Computed values

Co3Pd2, (001) film, about 8 Å thick ({210} on the underlying cubic axes), with Ni for the outermost Pd / WC / net magnetic moment μ 1.3 μB per atom
rhombohedral InGaTe₂ (R3̄m, rhombohedral) / DFT-PBEsol / average DOS within approximately ±0.2 eV of the Fermi level 0.420 states/eV per atom / mean magnitude of the group velocity on the Fermi surface 9.417 10⁵ m/s
trigonal Ca₂SbCl (P3m1, trigonal), (112̄0) facet, 11.4 Å film / HSE06@PBE / theoretical direct band gap 1.878 eV
rhombohedral NaSn₂As₂ (R3̄m, rhombohedral), Ge substitutional on As, 1 in 14 / DFT (LDA) / average DOS within approximately ±0.4 eV of the Fermi level 0.304 states/eV per atom